Simulation summary

| Crystal | Symmetry | Case | Theory | Remark | Calculated band gap [eV] | observed |
|---|---|---|---|---|---|---|
| SrCa4O5 | C2/m | (010) surface, 5.1 Å film | DFT-PBEsol | - | 1.5 | - |
| MgPd5Al4 | P4/mmm | (101) surface, 8.9 Å film | r²SCAN+SOC | - | 0.0 | - |
| orthorhombic HfSiC2 | Pmc2_1 | (010) surface, 6.2 Å thick film | hybrid DFT (HSE06) | - | 1.2 | - |
| orthorhombic MoRu2Ni | Imm2 | (100) surface, 8.1 Å thick film | vdW-DF2 | - | 0.0 | - |
| Ti2TaCo3 | Imma | (001) surface, 5.9 Å film | hybrid DFT (HSE06) | - | 0.0 | - |
| CdS | R3m | - | mBEEF | - | 1.9 | CdS (wurtzite, zincblende): band gap 2.42 eV (300 K, direct) |
| tetragonal Ca4GeS5 | I4 | - | hybrid DFT (HSE06) | - | 2.9 | - |
| tetragonal Li2CdSiS4 | I-4 | (100) surface, 14.0 Å thick film | hybrid DFT (HSE06) | - | 3.8 | bulk Li2CdSiS4 (orthorhombic, Pmn21): band gap 3.76 eV |
| Nb8Co12GaSiGe2 | P3m1 | - | SG4 | - | 0.0 | - |
| cubic MnPtCuAl | F-43m | (110) surface, 6.4 Å thick film | hybrid DFT (HSE06) | - | 0.0 | - |
| hexagonal SnZnSe2 | P6_3mc | two-dimensional crystal, 3-layer stack | r²SCAN+D3(BJ) | doubtful: the gap is so narrow that the bands may be crossed or inverted | 0.1 | - |
| monoclinic IrSbAs | P2_1/c | (001) surface, 8.8 Å thick film | hybrid DFT (HSE06) | - | 0.0 | bulk IrSbAs (phase not stated): band gap 0.4 eV (ceramic, thermal gap, approximate, from data up to 800 K, resistivity vs temperature) |
| monoclinic Sr3CoC3PN2 | Pm | - | DFT (LDA) | - | 0.6 | - |
| tetragonal Ta4Mo | I4/m | - | hybrid DFT (HSE06) | - | 0.0 | - |
| Cr2Rh2C | - | thin (10-11)-oriented layer, thickness t ≈ 9 Å (ordered-cell indices), Mo substitution at the outermost Cr sites | hybrid DFT (HSE06) | - | 0.0 | - |
| rhombohedral Pd5Ni | R32 | - | DFT (r2SCAN) | - | 0.0 | - |
| tetragonal AgCo3CuAl3 | P4mm | - | DFT-PBEsol | - | 0.0 | - |
| OsTe2 | - | (010) film, about 13 Å thick, with S for the outermost Te | DFT (LDA) | - | 0.0 | - |
| tetragonal Sn3Te | P4/mmm | - | r²SCAN+SOC | - | 0.0 | - |
| tetragonal EuRu2As2 | I4/mmm | (101) surface, 11.6 Å thick film | hybrid DFT (HSE06) | - | 0.0 | - |
| trigonal FeCo4Ni | P3m1 | (11-20) surface, 6.1 Å thick film | HSE12 | - | 0.0 | - |
| Ti2V2CN3 | R-3m | - | DFT (LDA) | - | 0.0 | - |
| AlTiSiN | P63mc | - | r²SCAN-L | - | 0.0 | - |
| triclinic Pb7S2Se2Te3 | P-1 | (100) surface, 8.9 Å thick film | hybrid DFT (HSE06) | - | 1.0 | - |